Calculated properties

According to r2SCAN + a Boltzmann size-effect model, Cu<sub>2</sub>LaSi<sub>2</sub> in I4/mmm, no. 139 ((100) top surface, current along [010], single crystal with fully diffuse surfaces) (remark: not checked against measurements; its bulk resistivity comes from a calculation that missed its lab check) has a thin-film resistivity at 295 K and 5 nm thickness of 33.1 micro-ohm cm, a thin-film resistivity at 295 K and 10 nm thickness of 23.4 micro-ohm cm and a thin-film resistivity at 295 K and 20 nm thickness of 18.1 micro-ohm cm. According to HISS, a Rh atom occupying a Hf lattice site (RhHf) in ZrHfO<sub>4</sub> in Pc, no. 7 (net spin 1 μB at charge -4 and 0 μB at charge -5, in a metastable form at charge -4) (remark: it has rearranged away from the named sites; one charge is never the lowest (negative U); such barriers missed their lab check, and real ones can be far lower) has a classical electron trapping barrier from configuration-coordinate potential energy curves, defect charge -4 before capture of 0.02 eV and a nonradiative electron capture barrier in the Marcus approximation, charge state -4 before capture of 0.02 eV. At the r2SCAN with a full core hole level, the O atom (of those within 4 Å) whose 1s level changes most at an O vacancy (charge +2) in amorphous In-Ga oxide (In:Ga = 1:2) (remark: such values missed their lab check; a learned potential made the glass; some sites include a lasting rearrangement of the glass) shows an O K-edge onset (σ = 0.25 Mb, 1 eV broadening, calibrated to expt. ZnO peak, avg. of 37 sites) of 532.25 eV, a lowest site-resolved O K-edge NEXAFS onset (37 sites, threshold of 0.25 Mb, spectra broadened by 1 eV and calibrated to the experimental peak of ZnO) of 530.62 eV, a 37-site maximum of the O K-shell photoabsorption threshold E<sub>th</sub> (0.25 Mb crossing, 1 eV smearing, calibrated to the experimental ZnO peak position) of 533.22 eV, a standard deviation (1σ) of the O K-edge absorption onset over 37 sites of 0.59 eV, a photon energy at which the O K-edge absorption cross-section rises to 0.25 Mb (mean of the 8 sites where the absorber is bonded to 3 Ga, 1 eV broadening, calibrated on the experimental ZnO peak) of 532.83 eV and a mean O K-edge absorption threshold energy over the 5 sites coordinated to 2 In and 1 Ga (defined at 0.25 Mb, 1 eV broadening, energy axis calibrated on the measured ZnO peak) of 531.28 eV. At the r2SCAN ΔSCF on r2SCAN+rVV10 geometries level, an F atom (bonded to W; one of 3 alike) of intact adsorbed WF6 on hydroxylated monoclinic ZrO2(-111), with 4.5 bridging OH per nm² (coverage 0.75 per nm²) (remark: its lab check passed, but had no case like this; a bond of the surface opens; less sure, as electrons probably drifted into a level that the hole pulls down) shows an E<sub>B</sub>(F 1s) (adsorbate-free surface E<sub>vac</sub> = 0, calibrated to one experimental line) of 689.89 eV. According to PW6B95-D3(BJ)//ωB97X-D3(BJ), the reactant complex of the gas-phase oxidative addition CoH(PF3)3 + CH3CH2I → CoH(C2H5)I(PF3)3 (singlet) (remark: not checked against measurements) has a relative enthalpy at 298 K (vs. separated reactants) of -101.6 kJ/mol. At the DFT (r2SCAN) level, copper substituted for silicon at the (101) twin boundary in MnP-structured NiSi (1.98 solute atoms per nm²) (remark: a lower structure may exist) shows a min. Cu-Ni interatomic distance, d<sub>min</sub> of 2.47 Å, a min. Cu-Si interatomic distance, d<sub>min</sub> of 2.51 Å, a Bader charge of the Cu solute of 0.05 e and an increase in normal expansion over the pure, solute-free grain boundary of -0.02 Å. According to r2SCAN+rVV10, a shorted capacitor of polar (Pca21) Hf0.5Zr0.5O2 (001) between O-ended IrO2(100) electrodes (8 cation planes thick, ordered alloy, rutile IrO2 strained to fit the film, abrupt single-domain model, polarization counted from cubic fluorite, with 1 O added for each outermost cation at its top interface, polarized away from the top interface, at the interface that the polarization points away from) (remark: not checked against measurements; the film became distorted at an interface; the film reconstructed here) has a N<sub>contacts</sub>/A for Hf(film)–O(electrode) of 1.3 per nm², a min. contact length (film Hf to electrode O) of 2.26 Å, a mean contact distance between the film's hafnium and the electrode's oxygen atoms of 2.26 Å, a N<sub>contacts</sub>/A for Zr(film)–O(electrode) of 3.8 per nm², a min. contact length (film Zr to electrode O) of 2.27 Å and a mean contact distance between the film's zirconium and the electrode's oxygen atoms of 2.49 Å. According to r2SCAN+rVV10, a free-standing (0001) film of 6 cation layers cut from wurtzite (P63mc) ZnO (2×2 cell, with 1 × (Cl⁻ added on the positive face and H⁺ added on the negative face) per 36 Å² cell) (remark: not checked against measurements; includes the effect of the field from its faces' net charge) has a half the slab's total excess 2D stress along the 6.46 Å lattice vector (tensile positive) of -3.85 N/m, a surface excess stress per side of the slab, at right angles to the 6.46 Å cell axis (negative if compressive) of -4.12 N/m and a per-face excess shear stress magnitude along the 6.46 Å cell vector of 0.00 N/m. At the DFT (r2SCAN) level, the 12 O atoms (those within 4 Å of the defect) at an O vacancy (charge +2; the missing O was bonded to 3 Ga; nearest metals Ga at 2.2 Å, Ga at 2.3 Å, Ga at 2.3 Å, Ga at 3.4 Å and In at 3.4 Å) in indium gallium oxide (amorphous, 1 In per 5 Ga) (remark: not checked against measurements; a learned potential made the glass; without the cell's charged background, about 0.2 eV higher per unit of positive charge) shows an average O 1s XPS binding-energy shift (initial-state approximation, referenced to the same atoms without the defect) of 0.42 eV. At the LAK on r2SCAN geometries level, an O atom (neighbours In at 2.05 Å (which has 6 O), In at 2.10 Å (5 O), In at 2.10 Å (5 O); 2.07 Å from the defect) at an O vacancy (charge +2; the missing O was bonded to 3 In; nearest metals In at 1.8 Å, In at 2.4 Å, In at 2.5 Å, In at 3.2 Å and In at 3.3 Å) in amorphous oxide with a metal composition of In:Ga:Zn = 10:1:1 (remark: such values missed their lab check; a learned potential made the glass; the sign means little, as η is near 1) shows an electric quadrupole coupling constant C_Q of the O-17 nucleus of 3.84 MHz and an asymmetry η<sub>Q</sub> of the quadrupole coupling tensor of 0.94. According to harmonic transition-state theory on RPBE//rev-vdW-DF2, the reaction C2H4* → 2 CH2* on Rh(100) has a log10 of the forward rate constant in s⁻¹ at 200 °C of -0.3, a log10 of the forward rate constant in s⁻¹ at 300 °C of 1.9, a log10 of the forward rate constant in s⁻¹ at 400 °C of 3.5, a log10 of the reverse rate coefficient in s⁻¹ per surface site at 300 °C, for unit coverages of the reacting species of 4.2 and a log₁₀ of the surface reaction probability per collision from the gas phase at 300 °C of -8.7. At the DFT (r2SCAN) level, Be migration by the vacancy mechanism in TiAlN2 in I41/amd (an ordered alloy, on N's site, paired with a vacancy of N) (remark: not checked against measurements) shows an E<sub>b</sub>(solute–vacancy), with E<sub>b</sub> > 0 for attraction of 0.60 eV.